Calculated properties

Calculations on AlSbSe3 [Cmc2_1, no. 36] with r²SCAN+rVV10 yield a hydrogenic acceptor ionization energy E_A of 79.4 meV, an effective Bohr radius of a hydrogenic acceptor of 5.3 angstrom, a hydrogenic donor ionization energy E_D of 68.6 meV, an effective donor Bohr radius a_D of 5.8 angstrom and an ε_static (point-charge screening) of 18.2. Calculations on chalcopyrite-type ZnSiP2 with r2SCAN yield a hydrogenic acceptor ionization energy E_A of 39.9 meV, a hydrogenic donor ionization energy E_D of 45.3 meV, an effective donor Bohr radius a_D of 13.8 angstrom and an ε_static (point-charge screening) of 11.2. Calculations on BiAlSe3 [Cmc2_1, no. 36] with r²SCAN+rVV10 yield a hydrogenic acceptor ionization energy E_A of 74.6 meV, an effective Bohr radius of a hydrogenic acceptor of 6.5 angstrom, a hydrogenic donor ionization energy E_D of 77.2 meV, an effective donor Bohr radius a_D of 5.7 angstrom and an ε_static (point-charge screening) of 15.3. Calculations on stishovite (SiO2) [P42/mnm] with r2SCAN yield a hydrogenic acceptor ionization energy E_A of 261.1 meV, an effective Bohr radius of a hydrogenic acceptor of 2.8 angstrom, a hydrogenic donor ionization energy E_D of 72.3 meV, an effective donor Bohr radius a_D of 9.4 angstrom and an ε_static (point-charge screening) of 10.5. Calculations on Mg2CdSe3 [C2/c] with r²SCAN+rVV10 yield a hydrogenic acceptor ionization energy E_A of 20.2 meV, an effective Bohr radius of a hydrogenic acceptor of 15.9 angstrom and an ε_static (point-charge screening) of 21.4. With r2SCAN, we obtain for PbHf(BO3)2 [R-3, no. 148] a hydrogenic acceptor ionization energy E_A of 161.3 meV, an effective Bohr radius of a hydrogenic acceptor of 2.6 angstrom, a hydrogenic donor ionization energy E_D of 39.7 meV, an effective donor Bohr radius a_D of 8.7 angstrom and an ε_static (point-charge screening) of 21.3. With r²SCAN+rVV10, we obtain for Ge4SiS6 [Cc, no. 9] a hydrogenic acceptor ionization energy E_A of 118.3 meV, an effective Bohr radius of a hydrogenic acceptor of 4.7 angstrom, a hydrogenic donor ionization energy E_D of 99.8 meV, an effective donor Bohr radius a_D of 5.5 angstrom and an ε_static (point-charge screening) of 13.4. Calculations on hexagonal CrSi2 with r2SCAN yield a hydrogenic acceptor ionization energy E_A of 6.0 meV, an effective Bohr radius of a hydrogenic acceptor of 22.2 angstrom, a hydrogenic donor ionization energy E_D of 4.7 meV, an effective donor Bohr radius a_D of 28.6 angstrom and an ε_static (point-charge screening) of 53.8. Calculations on SrAg2SiS4 [I222, no. 23] with r2SCAN yield a hydrogenic acceptor ionization energy E_A of 52.4 meV, an effective Bohr radius of a hydrogenic acceptor of 11.5 angstrom, a hydrogenic donor ionization energy E_D of 33.4 meV, an effective donor Bohr radius a_D of 17.8 angstrom and an ε_static (point-charge screening) of 12.2. With r²SCAN+rVV10, we obtain for CsTbZnSe3 [Cmcm, no. 63] a hydrogenic acceptor ionization energy E_A of 175.3 meV, an effective Bohr radius of a hydrogenic acceptor of 4.2 angstrom and an ε_static (point-charge screening) of 10.3. With r²SCAN+rVV10, we obtain for Sb2TeS2 [Pnma, no. 62] a hydrogenic acceptor ionization energy E_A of 2.2 meV, an effective Bohr radius of a hydrogenic acceptor of 38.2 angstrom, a hydrogenic donor ionization energy E_D of 1.4 meV, an effective donor Bohr radius a_D of 66.5 angstrom and an ε_static (point-charge screening) of 91.8. Calculations on BeSiAs2 [Pna2_1, no. 33] with r²SCAN+rVV10 yield a hydrogenic acceptor ionization energy E_A of 66.4 meV, an effective Bohr radius of a hydrogenic acceptor of 10.3 angstrom, a hydrogenic donor ionization energy E_D of 100.2 meV, an effective donor Bohr radius a_D of 6.1 angstrom and an ε_static (point-charge screening) of 10.4. With r2SCAN, we obtain for Bi3InS6 [P2_1/m, no. 11] a hydrogenic acceptor ionization energy E_A of 26.1 meV, an effective Bohr radius of a hydrogenic acceptor of 8.9 angstrom, a hydrogenic donor ionization energy E_D of 7.6 meV, an effective donor Bohr radius a_D of 29.2 angstrom and an ε_static (point-charge screening) of 33.3. Calculations on CsPrHgSe3 [Cmcm, no. 63] with r²SCAN+rVV10 yield a hydrogenic acceptor ionization energy E_A of 115.0 meV, an effective Bohr radius of a hydrogenic acceptor of 5.3 angstrom, a hydrogenic donor ionization energy E_D of 29.9 meV, an effective donor Bohr radius a_D of 19.6 angstrom and an ε_static (point-charge screening) of 12.5. Calculations on A-type Sm2O3 with r2SCAN yield a hydrogenic acceptor ionization energy E_A of 84.53 meV, an effective Bohr radius of a hydrogenic acceptor of 4.4 angstrom, a hydrogenic donor ionization energy E_D of 42.29 meV, an effective donor Bohr radius a_D of 8.5 angstrom and an ε_static (point-charge screening) of 19.7. With r2SCAN, we obtain for GaGeO3 [P-31m, no. 162] a hydrogenic acceptor ionization energy E_A of 259.3 meV, an effective Bohr radius of a hydrogenic acceptor of 3.2 angstrom, a hydrogenic donor ionization energy E_D of 61.6 meV, an effective donor Bohr radius a_D of 12.9 angstrom and an ε_static (point-charge screening) of 9.0. Calculations on CaAl2S4 [Imma, no. 74] with r2SCAN yield a hydrogenic acceptor ionization energy E_A of 140.6 meV, an effective Bohr radius of a hydrogenic acceptor of 3.8 angstrom, a hydrogenic donor ionization energy E_D of 23.2 meV, an effective donor Bohr radius a_D of 23.6 angstrom and an ε_static (point-charge screening) of 13.1. Calculations on stibnite-type Bi2S3 with r²SCAN+rVV10 yield a hydrogenic acceptor ionization energy E_A of 9.0 meV, an effective Bohr radius of a hydrogenic acceptor of 14.0 angstrom and an ε_static (point-charge screening) of 57.0. Calculations on 2H-WS2 with r²SCAN+rVV10 yield a hydrogenic acceptor ionization energy E_A of 91.2 meV, an effective Bohr radius of a hydrogenic acceptor of 8.0 angstrom, a hydrogenic donor ionization energy E_D of 73.6 meV, an effective donor Bohr radius a_D of 9.8 angstrom and an ε_static (point-charge screening) of 10.0.